formula; system; functional; remark; result
gas-phase reaction Fe(C6H6)(cod) → Fe(cod) + C6H6; cod: 1,5-cyclooctadiene; a collision-limit estimate on ωB97M-V//PBE0-D3(BJ); "not checked against measurements; unsure, as CCSD(T) disagrees; spin-contaminated; a ground state's spin is unsure"; "log10 of the upper-bound first-order rate constant (s⁻¹) in the high-pressure limit at 200 °C 1.6; log10 of the upper-bound first-order rate constant (s⁻¹) in the high-pressure limit at 300 °C 4.9; log10 of the upper-bound first-order rate constant (s⁻¹) in the high-pressure limit at 400 °C 7.2"
α-cristobalite SiO2(101) slab with single (Q3) silanols at a coverage of 4.9 nm⁻²; "surface O atom (bonded to Si, and to Zr of the adsorbate; 0.4 Å below the adsorbate-free surface's top heavy atom) beside the adsorbed product of the step Zr-O-H* + HfCl4 → Zr-O-HfCl3* + HCl (earlier: ZrCl4 binds at O-H and loses Cl as HCl, then H2O replaces the grafted group's Cl with OH, releasing HCl (three times)), surface coverage 0.61 nm⁻²"; HSE06 ΔSCF on r²SCAN+rVV10 geometries; "its lab check passed, but had no case like this; the product may have lower forms"; "O 1s BE (vs. E_vac of the adsorbate-free surface, one-point calibration to experiment) 537.28 eV; ΔBE(O 1s) vs. the substrate peak -0.68 eV"
reaction SiF2(NH2)2(g) → SiF(NH2)2(g) + F(g); -; r²SCAN-D4//ωB97X-D3(BJ); not checked against measurements; energy required to break the bond at T = 0 K 6.89 eV
gaseous ZrMe2⁻; doublet, anion of: dimethylzirconium; ωB97X-D3(BJ); -; "Hirshfeld atomic charge of Zr -0.20 e; Hirshfeld charge on each CH3 ligand -0.40 e; Hirshfeld spin on Zr 0.98; Hirshfeld spin population per CH3 ligand 0.01"
the gas-phase dissociative electron attachment e⁻ + TaMe → Ta⁻ + CH3; -; B2GP-PLYP-D3(BJ)//ωB97X-D3(BJ); "not checked against measurements; an atom's spin-orbit lowering may be too small"; 0 K thermochemical threshold energy 2.68 eV
non-crystalline HfO2 with 6.7 surface OH groups per square nanometer; "reaction O-H* + MoCl5 → O-MoCl4* + HCl at a full inhibitor layer of aniline (bound by aniline + OH* → C6H6N* + H2O; 4.2 per nm²), less one molecule per cell,, 1.19 nm² surface unit cell, gas-phase pressure of 10 Pa"; transition-state theory on optB88-vdW//r²SCAN+rVV10; "not checked against measurements; one patch of a glass that a learned potential made; with estimated vibrations"; "kB T² d ln k/dT for the reaction from the adsorbed state at 400 °C 0.80 eV; log10 of the rate constant from the adsorbed state in s⁻¹ at 400 °C 7.5; log10 of the reaction probability at 400 °C -0.4"
hydroxylated m-ZrO2(-111), bridging OH coverage 4.5 nm⁻²; "tricarbonyl(trimethylenemethane)ruthenium adsorbed on a full inhibitor layer of butanethiol (bound by BuSH + OH* → C4H9S* + H2O; 3.0 per nm²), slab cell with a surface area of 1.33 nm²"; transition-state theory on ωB97M-V//r²SCAN+rVV10; "not checked against measurements; with estimated vibrations"; "Arrhenius activation energy for molecular desorption (250 °C) 0.90 eV; 150 °C rate constant for desorption as the intact molecule, as log10(k/s⁻¹) 6.8; 250 °C rate constant for desorption as the intact molecule, as log10(k/s⁻¹) 8.9; 350 °C rate constant for desorption as the intact molecule, as log10(k/s⁻¹) 10.3"
gas-phase dissociative ionization e⁻ + InMe2(PH3) → InMe2⁺ + PH3 + 2 e⁻; -; PBE0-D3(BJ)//ωB97X-D3(BJ); not checked against measurements; 0 K thermochemical threshold energy 6.08 eV